First-principles data

An O atom (bonded to 3 In; 2.85 Å from the defect) at an O vacancy with one H 2.5 Å away (charge -1; as H on metal; the missing O was bonded to 2 In, 1 Ga and 1 Zn; the metals nearest to the vacant site are In at 1.6 Å, Ga at 1.7 Å, Zn at 2.3 Å, In at 2.6 Å and In at 3.5 Å) in amorphous In-Ga-Zn oxide (In:Ga:Zn = 2:3:1) was studied in r²SCAN (remark: not checked against measurements; a learned potential made the glass; metals trap two of the electrons, and in HSE06 such forms are almost never as stable as charge +1; without the cell's charged background, about 0.2 eV higher per unit of positive charge; with the core hole its sign may differ), where its initial-state O 1s core-level shift (CLS) from the mean O binding energy in the defect-free film equals -0.76 eV and its defect-induced initial-state shift in the O 1s binding energy of the same atom equals -0.02 eV. An O atom (bonded to 1 Ga and 2 Zn; to 1 Ga and 3 Zn without the defect; 2.70 Å from the defect) at an O vacancy holding one H (charge +1; as H on metal; the missing O was bonded to 2 Ga and 2 Zn; nearest metals Ga at 1.8 Å, Ga at 1.9 Å, Zn at 2.5 Å, Zn at 2.7 Å and Zn at 3.3 Å) in amorphous In-Ga-Zn oxide (In:Ga:Zn = 1:1:4) was studied in r²SCAN (remark: not checked against measurements; a learned potential made the glass; includes a lasting rearrangement of the glass; without the cell's charged background, about 0.2 eV higher per unit of positive charge; with the core hole its sign may differ), where its initial-state O 1s core-level shift (CLS) from the mean O binding energy in the defect-free film equals -0.04 eV and its defect-induced initial-state shift in the O 1s binding energy of the same atom equals -0.02 eV.